{"formula": "MnAlB", "sg": "C2/m", "xc": "r²SCAN", "shortest B–B distance [Å]": 1.68, "minimum manganese–boron bond distance d_min [Å]": 2.10, "minimum aluminum–boron bond distance d_min [Å]": 2.17}
{"formula": "chloroaniline", "sg": "Pnma", "xc": "r²SCAN+rVV10", "minimum hydrogen–nitrogen bond distance d_min [Å]": 1.01, "minimum carbon–hydrogen bond distance d_min [Å]": 1.08, "minimum carbon–nitrogen bond distance d_min [Å]": 1.38, "shortest C–C distance [Å]": 1.39, "minimum carbon–chlorine bond distance d_min [Å]": 1.75}
{"formula": "GaMoTiV", "sg": "F-43m", "xc": "r²SCAN", "minimum titanium–gallium bond distance d_min [Å]": 2.68, "minimum titanium–molybdenum bond distance d_min [Å]": 2.68, "minimum vanadium–molybdenum bond distance d_min [Å]": 2.68}
{"formula": "C8H20N2O2Sn", "sg": "Aea2", "xc": "r²SCAN+rVV10", "minimum hydrogen–carbon bond distance d_min [Å]": 1.09, "minimum carbon–oxygen bond distance d_min [Å]": 1.39, "minimum nitrogen–carbon bond distance d_min [Å]": 1.46, "minimum tin–oxygen bond distance d_min [Å]": 2.08}
{"formula": "Ag2GaMg", "sg": "P63/mmc", "xc": "r²SCAN", "minimum silver–gallium bond distance d_min [Å]": 2.67, "minimum magnesium–silver bond distance d_min [Å]": 2.88}
{"formula": "Au5FePd6", "sg": "Cmmm", "xc": "r²SCAN", "minimum palladium–gold bond distance d_min [Å]": 2.71, "minimum iron–palladium bond distance d_min [Å]": 2.72}
{"formula": "RbTlGa2F8", "sg": "I-4", "xc": "r²SCAN", "minimum gallium–fluorine bond distance d_min [Å]": 1.78, "minimum rubidium–fluorine bond distance d_min [Å]": 2.81, "minimum thallium–fluorine bond distance d_min [Å]": 2.81}
{"formula": "Zr5Si3", "sg": "I4/mcm", "xc": "r²SCAN", "shortest Si–Si distance [Å]": 2.67, "shortest Zr–Zr distance [Å]": 2.67, "minimum zirconium–silicon bond distance d_min [Å]": 2.76}
{"formula": "CdIn2TiO6", "sg": "R3", "xc": "r²SCAN", "minimum titanium–oxygen bond distance d_min [Å]": 1.92, "minimum indium–oxygen bond distance d_min [Å]": 2.10, "minimum cadmium–oxygen bond distance d_min [Å]": 2.18}
{"formula": "Co2ScZr3", "sg": "Pmc21", "xc": "r²SCAN", "minimum zirconium–cobalt bond distance d_min [Å]": 2.53, "minimum scandium–cobalt bond distance d_min [Å]": 2.72}
{"formula": "LiCdNp2O8", "sg": "Cmm2", "xc": "r²SCAN+U", "minimum neptunium–oxygen bond distance d_min [Å]": 1.86, "minimum lithium–oxygen bond distance d_min [Å]": 2.18, "minimum cadmium–oxygen bond distance d_min [Å]": 2.19}
{"formula": "Sc3Mg2Ag4", "sg": "P-3m1", "xc": "r²SCAN", "minimum magnesium–silver bond distance d_min [Å]": 2.80, "minimum scandium–silver bond distance d_min [Å]": 2.84}
{"formula": "Ca2ScSe3", "sg": "Fddd", "xc": "r²SCAN", "minimum scandium–selenium bond distance d_min [Å]": 2.78, "minimum calcium–selenium bond distance d_min [Å]": 2.88}
{"formula": "Pd3Rh2Y", "sg": "Cmmm", "xc": "r²SCAN", "shortest Rh–Rh distance [Å]": 2.58, "minimum rhodium–palladium bond distance d_min [Å]": 2.62, "minimum yttrium–palladium bond distance d_min [Å]": 3.01}
{"formula": "CoIr5Rh6", "sg": "Immm", "xc": "r²SCAN", "minimum cobalt–iridium bond distance d_min [Å]": 2.67, "minimum cobalt–rhodium bond distance d_min [Å]": 2.67, "minimum rhodium–iridium bond distance d_min [Å]": 2.67}
{"formula": "Mg5In4", "sg": "P63/mcm", "xc": "r²SCAN", "minimum magnesium–indium bond distance d_min [Å]": 2.91, "shortest In–In distance [Å]": 3.08, "shortest Mg–Mg distance [Å]": 3.08}
{"formula": "Nb3Co4Ga2", "sg": "P-3m1", "xc": "r²SCAN", "minimum cobalt–gallium bond distance d_min [Å]": 2.52, "minimum niobium–cobalt bond distance d_min [Å]": 2.53}
{"formula": "LaSnZr", "sg": "I4/mmm", "xc": "r²SCAN", "minimum zirconium–tin bond distance d_min [Å]": 3.09, "minimum lanthanum–tin bond distance d_min [Å]": 3.32}
{"formula": "BiGeSe2Y4", "sg": "P2/m", "xc": "r²SCAN+rVV10", "minimum yttrium–germanium bond distance d_min [Å]": 2.88, "minimum yttrium–selenium bond distance d_min [Å]": 2.91, "minimum yttrium–bismuth bond distance d_min [Å]": 3.02}
{"formula": "ScCu3Si2", "sg": "Immm", "xc": "r²SCAN", "minimum copper–silicon bond distance d_min [Å]": 2.30, "minimum scandium–copper bond distance d_min [Å]": 2.69}
{"formula": "K4Ti2(O2)2F8·H2O", "sg": "C2/c", "xc": "r²SCAN", "minimum oxygen–hydrogen bond distance d_min [Å]": 0.97, "shortest O–O distance [Å]": 1.45, "minimum hydrogen–fluorine bond distance d_min [Å]": 1.86, "minimum titanium–fluorine bond distance d_min [Å]": 1.88, "minimum potassium–fluorine bond distance d_min [Å]": 2.58}
{"formula": "Ca2ZnP", "sg": "Amm2", "xc": "r²SCAN", "minimum zinc–phosphorus bond distance d_min [Å]": 2.57, "minimum calcium–phosphorus bond distance d_min [Å]": 3.02, "minimum calcium–zinc bond distance d_min [Å]": 3.04}
{"formula": "Ba2Ga3Sr2", "sg": "C2/m", "xc": "r²SCAN", "shortest Ga–Ga distance [Å]": 2.62, "minimum strontium–gallium bond distance d_min [Å]": 3.31, "minimum barium–gallium bond distance d_min [Å]": 3.44}
{"formula": "Co2Ir", "sg": "P6/mmm", "xc": "r²SCAN", "shortest Co–Co distance [Å]": 2.34, "shortest Ir–Ir distance [Å]": 2.59}